r2SCAN on HSE06 geometries predicts that hafnium on the silicon site complexed with phosphorus on the silicon site in β-Si3N4 (charge 0, spin 1/2, about C1 symmetry, nucleus: N with 3 Si at 1.73 to 1.76 Å, 3.17 Å from the atom with the most spin) (remark: this charge is never the stable one; in a test radical the isotropic part was over 25% off the all-electron value) has a ¹⁴N isotropic hyperfine coupling constant of 41.6 MHz and a ¹⁴N anisotropic hyperfine constant b (A∥ = a + 2b) of 2.30 MHz.